Computed values

Compound	Space group	Method	Remark	Hole effective mass (harmonic mean over directions) [m_0]
Be2ZnCdTe4 (beryllium zinc cadmium telluride)	#6	r2SCAN meta-GGA	doubtful	0.341